{"compound": "GaAsSe", "space_group": "Pm", "method": "DFT (r2SCAN)", "bulk modulus [GPa]": 28}